* ε-FeSi: GW (G0W0 from PBE) (remark: doubtful: the step to a band edge, which was taken from another method's bands, may not hold here) theoretical electronic band gap 0.20 eV [observed: band gap 0.06 eV (B20, approximate value)]